First-principles data

1. monoclinic Rh3Co4Ru5 in C2, monoclinic: PBE (remark: doubtful: it includes the strain energy of another functional's geometry) excess enthalpy over a mechanical mixture of P-6m2 RhCo3 and P-6m2 RhRu3 65.16 meV per atom